Computed values

| Formula | System | Functional | Remark | In 1s binding energy shift without final-state effects, relative to the In average in the defect-free film [eV] | Initial-state indium 1s core-electron binding energy minus that of the same atom without the defect [eV] |
|---|---|---|---|---|---|
| amorphous In-Zn-O with In:Zn = 2:1 | In atom (bonded to 6 O; 3.64 Å from the defect) at interstitial H (charge -1; as H on metal; nearest metals Zn at 1.7 Å, In at 2.0 Å, Zn at 2.5 Å, In at 3.1 Å and In at 3.3 Å) | r²SCAN | not checked against measurements; a learned potential made the glass; usually not the lowest form at this charge; includes a lasting rearrangement of the glass; without the cell's charged background, about 0.2 eV higher per unit of positive charge; with the core hole its sign may differ | -0.29 | -0.24 |